Calculated properties

- Sc3AlN4 in P4/mmm, No. 123: PBEsol (remark: doubtful: the gap is so narrow that the bands may be crossed or inverted) calculated band gap 0.02 eV